DFT results

| Formula | Symmetry | Theory | Theoretical bandgap [eV] |
|---|---|---|---|
| C17H19NO2 | Cc | r2SCAN+rVV10 | 3.8 |